Computed values

Crystal	Case	Theory	Remark	Bond dissociation energy at 0 K [eV]
TeO2 + F channel of gas-phase TeO2F dissociation	-	B2GP-PLYP-D3(BJ)//ωB97X-D3(BJ)	not checked against measurements	2.18
Mg(CF3)Cl → MgCl + CF3 (gas phase)	-	r²SCAN-D4//ωB97X-D3(BJ)	not checked against measurements	2.48
the gas-phase dissociation Si(vinyl)F2 → Si(vinyl)F + F	-	CCSD(T)//ωB97X-D3(BJ)	not checked against measurements	5.02
gas-phase dissociation HfCl4(SMe2) → HfCl3(SMe2) + Cl	-	PBE0-D3(BJ)//ωB97X-D3(BJ)	not checked against measurements	5.06
gas-phase dissociation CoCl2(NCMe) → CoCl(NCMe) + Cl	NCMe: acetonitrile	r²SCAN-D4//ωB97X-D3(BJ)	not checked against measurements	3.43
the gas-phase dissociation SnH2Cl2 → SnH2Cl + Cl	-	B2GP-PLYP-D3(BJ)//ωB97X-D3(BJ)	not checked against measurements	3.86
ZrClI + Cl channel of gas-phase ZrCl2I dissociation	-	r²SCAN-D4//ωB97X-D3(BJ)	not checked against measurements	5.26
gas-phase dissociation BH2(NMe3) → BH(NMe3) + H	-	ωB97M-V//ωB97X-D3(BJ)	not checked against measurements; a ground state's spin is unsure	4.06
gas-phase dissociation In(O)Me → InO + CH3	-	PBE0-D3(BJ)//ωB97X-D3(BJ)	not checked against measurements	2.14
the gas-phase dissociation Ti(NMe2)(OH)3 → Ti(OH)3 + NMe2	-	PBE0-D3(BJ)//ωB97X-D3(BJ)	not checked against measurements	2.92
NF2 + Br channel of gas-phase NF2Br dissociation	-	ωB97M-V//ωB97X-D3(BJ)	not checked against measurements	0.94
CF2Br + H channel of gas-phase CHF2Br dissociation	-	r²SCAN-D4//ωB97X-D3(BJ)	not checked against measurements	4.02